Task: estimate the PET-OMat-S (machine-learned potential) result for orthorhombic Ce2PdPt5Al4 in Cmmm (remark: without LO-TO splitting).
Answer: ω_max(Γ) 397 cm⁻¹

Q: What does HSE06 give for PdCoIn4 in P4/mmm?
A: The bulk modulus is 91 GPa.

Q: What does PBEsol give for orthorhombic PtIrNi2Al4 in Pmm2?
A: The enthalpy of formation is -0.80 eV per atom.

Q: What does PBEsol give for monoclinic Ta4TiV3Fe4 in P2/m?
A: The bulk modulus is 237 GPa.

Q: What does LDA give for tetragonal YAlO2S in P4mm?
A: The theoretical direct band gap is 3.417 eV.

Task: estimate the r²SCAN result for tetragonal MgTlAlTe4 in I-4.
Answer: elastic stiffness constant C13 19.42 GPa, elastic stiffness constant C33 38.43 GPa, elastic stiffness constant C44 19.09 GPa, ν_VRH 0.267, polycrystalline longitudinal sound velocity 2.934 km/s and transverse sound velocity vt of the polycrystalline aggregate 1.656 km/s

Q: What does PBEsol give for HfZrAg in P4/nmm (remark: without LO-TO splitting)?
A: The ω_max(Γ) is 197 cm⁻¹.

Task: estimate the HSE06 result for orthorhombic Ba4AgAuO6 in Cmcm (at 15 GPa).
Answer: theoretical direct band gap 2.895 eV

Q: What does MN15-L give for Sr2RhCdN in P4/mmm (-2% uniaxial strain along [001])?
A: The density of states N(E) averaged over approximately EF ± 0.2 eV is 0.410 states/eV per atom.

Q: What does rVV10 give for WMo2S2Se2Te2 in P3m1 (P3m1 order with 4% unlike pairs)?
A: The volume per atom is 22.5 Å³ per atom.

Task: estimate the TM result for orthorhombic In3Ga3PSb5 in Pmm2.
Answer: density of states N(E) averaged over approximately EF ± 0.4 eV 0.418 states/eV per atom

Task: estimate the optB88-vdW result for orthorhombic Na3PSe4 in Pmn21 (remark: doubtful: it includes the strain energy of another functional's geometry).
Answer: enthalpy of formation -0.70 eV per atom